DFT results

Q: What does HSE06+D3(BJ) give for a near-interface O dangling bond back-bonded to three Hf for amorphous HfO2 on monolayer MoS2 (a-HfO2 side of interface 1, d = 2.0 Å) (remark: one site in one model; the glass itself may hold the carrier; the carrier is trapped on other atoms nearby; this method missed its lab check)?
A: The transition level above valence band of monolayer MoS2 (0/-1) is 0.31 eV.